[DFT-r2SCAN] Ge1 Pr1 Ti1 (P4/nmm, no. 129): lightness in the CIE L*a*b* color space = 74, CIE a* = 0.00, color parameter b* = 1, CIE 1976 a,b chroma = 1